Task: estimate the optB88-vdW result for substitutional lutetium on the scandium site in intermetallic ScAgZn2 in Fm-3m, #225 (1 in 8).
Answer: DOS within ~0.4 eV of EF 0.399 states/eV per atom

Q: What does GGA-PBEsol give for substitutional bromine on the sulfur site in S2 Sc3 Te2 in P-1, #2 (1 in 10)?
A: The DOS within ~0.4 eV of EF is 0.360 states/eV per atom.

Q: What does r²SCAN give for substitutional germanium on the antimony site in BaRh2Sb (barium rhodium antimonide) in R-3m, #166 (1 in 8)?
A: The DOS within ~0.4 eV of EF is 0.459 states/eV per atom.

Task: estimate the HSE result for a neutral vacancy on the scandium sublattice in Ge2 N1 Sc2 V2 in I4/mmm, #139 (35-atom cell).
Answer: DOS within ~0.4 eV of EF 0.584 states/eV per atom